Computed values

Within r2SCAN on r2SCAN+rVV10 geometries, the dried amorphous SiO2 surface with strained, exposed Si and a free OH density of 1.4 nm⁻² (remark: one small patch, and a learned potential made the glass; the surface is metastable, as it has a lower form) is found to have a surface-normal component of the clamped-ion dielectric tensor at the center of a thin slab of 2.3. Within RPBE + transition-state theory with a kT/h prefactor, a regular Si-O bond near the interface of SiO2 on the polar faces of Al0.25Ga0.75N (1.6 Å into the amorphous SiO2 from interface 1, the metal face, (0001), of Al0.25Ga0.75N against SiO2, total charge 0, reaction: Si-O + H2 → Si-H + H-O) (remark: one path at one site in one model; may include a change elsewhere in the stack; not checked against measurements) is found to have a base-10 logarithm of the zero-point-corrected forward rate in s⁻¹ at 125 °C of -3.8, a base-10 logarithm of the zero-point-corrected forward rate in s⁻¹ at 400 °C of 3.3, a log10(k_reverse [s⁻¹]) at 125 °C, incl. ZPE of -6.1 and a log10(k_reverse [s⁻¹]) at 400 °C, incl. ZPE of 1.9. A Fe atom occupying a Zr lattice site in baddeleyite (ZrO2) (charge 0, spin 2, about C1 symmetry, nucleus: O with 1 Fe at 2.00 Å and 3 Zr at 2.20 to 2.36 Å, 2.0 Å from the atom with the most spin) was studied in r2SCAN on HSE06 geometries (remark: the ground state is unsure; in a test radical the isotropic part was over 25% off the all-electron value), where its isotropic ¹⁷O hyperfine constant A_iso equals -4.13 MHz and its oxygen-17 anisotropic hyperfine constant b, defined by A∥ = a + 2b equals 1.62 MHz. Within scalar-relativistic r2SCAN, an isolated pair of neutral Mo and Hf atoms (lowest electronic state found, classical scattering by the repulsive part of the potential, by centre-of-mass energy) (remark: not checked against measurements) is found to have a momentum-transfer cross section at 100 eV of 4.63 Å², a momentum-transfer cross section at 300 eV of 3.14 Å², a momentum-transfer cross section at 1000 eV of 1.86 Å² and a momentum-transfer cross section at 3000 eV of 1.05 Å².